Crystal, Symmetry, Functional, Remark, Mixing energy relative to As2Te3 and P2Te3 in the R-3m structure [meV atom⁻¹]
As3PTe6, Pm, rVV10, doubtful: the cell and its end members may not have kept one structure, -4.857